Simulation summary

r²SCAN+rVV10 run on Ca2TlLiCl6 (space group R3) finished: hole effective mass mh* in the (001) plane = 4.9 m0, hole mass parallel to the c-axis = 3.0 m0